Computed values

formula & space group & system & functional & calculated mismatch between the G0W0 gap and 1.7 eV [eV] \\
\hline
NaBaPdH3 (sodium barium palladium hydride) & P63/mmc & - & derived from G₀W₀@r²SCAN & 0.96 \\
SnAsBr & P-3m1 & start: r²SCAN & derived from G₀W₀@r²SCAN & 0.08 \\
rubidium germanium iodide & R3c & start: r²SCAN & derived from G₀W₀@r²SCAN & 0.01 \\
LaCdAsO & P4/nmm & start: r²SCAN & derived from G₀W₀@r²SCAN & 0.31 \\
AlWO4 & C2/m & start: r²SCAN & derived from G₀W₀@r²SCAN & 1.01 \\
magnesium indium telluride & P-42m & start: r²SCAN & derived from G₀W₀@r²SCAN & 0.13 \\
MoS2 & P-6m2 & start: r²SCAN & derived from G₀W₀@r²SCAN & 0.03 \\
NaAg2HS2 & P3m1 & start: r²SCAN & derived from G₀W₀@r²SCAN & 0.23 \\